DFT results

Zr2WAu (P4/mmm) / HSE / calculated band gap 0.00 eV
SO₂Cl₂ (sulphuryl chloride) (Fdd2) / r2SCAN+D3(BJ) / volume 20.7 Å³ per atom
RbKCdTe (F4̄3m) / GGA-PBEsol / elastic constant C44 12.50 GPa / Poisson's ratio (Hill average) 0.258 / longitudinal speed of sound in a polycrystal 2.594 km/s / transverse speed of sound in a polycrystal 1.482 km/s / elastic Debye temperature 147.7 K
Y₂FeC₂ (C2/m), biaxially strained by -1.5% in the (001) plane / GGA-PBEsol / net magnetic moment 0.11 μB per atom